La6GeAs3S2 (P-1), neutral Ge interstitial, 36-atom cell | GGA-PBEsol | DOS within ~0.4 eV of E_F: 0.343 states/eV per atom